According to DFT (PBEsol), gallium on the silicon site (next to 5 Ir and 4 Ta) in TaIrSi (P21/m, no. 11) (1 out of 12) has an energy of substitution of 1.25 eV.